First-principles data

We ran PW91 on TiVZn6 in #123 (uniaxially strained by +1.5% along [110], zero transverse strain) and found that its electronic DOS in a window of about ±0.2 eV centered on the Fermi energy is 0.673 states/eV per atom. When LaNi4Cu in #187 (+1.5% strain applied along the [0001] axis) is calculated with PBEsol, the cell volume per atom is 14.0 Å^3/atom. When rutile-type CaBr2 is calculated with GLLB-SC, the orientationally averaged effective hole mass (harmonic average) is 1.885 m₀. We ran GLLB-SC on In2GaP3 in #8 (-1% (001) biaxial strain) and found that its electron band mass is 0.12 m₀.